{"formula": "Sn2Ge3Te5", "sg": "Cm", "xc": "DFT-PBEsol", "formation energy from the elements [eV per atom]": -0.17}
{"formula": "TiPt2CuAl2", "sg": "P2/m", "xc": "DFT-PBEsol", "formation energy from the elements [eV per atom]": -0.50}
{"formula": "Nb4Co4SiGe3", "sg": "P-43m", "xc": "MACE-MPA-0 (machine-learned potential)", "formation energy from the elements [eV per atom]": -0.43}
{"formula": "Sc4STe5", "sg": "C2/m", "xc": "DFT (LDA)", "remark": "doubtful: it includes the strain energy of another functional's geometry", "formation energy from the elements [eV per atom]": -1.27}
{"formula": "BaPdNiGa", "sg": "R3m", "xc": "DFT-PBEsol", "formation energy from the elements [eV per atom]": -0.47}
{"formula": "ScTiPd3Au4", "sg": "Cm", "xc": "hybrid DFT (HSE06)", "formation energy from the elements [eV per atom]": -0.64}
{"formula": "In4Se3S", "sg": "P2/m", "xc": "rVV10", "formation energy from the elements [eV per atom]": -0.51}
{"formula": "D019 Ni3Sn", "xc": "PET-OMat-S (machine-learned potential)", "formation energy from the elements [eV per atom]": -0.18, "lab value": "formation enthalpy -93.8 kJ/mol, or -0.243 eV/atom (LT, 298 K)"}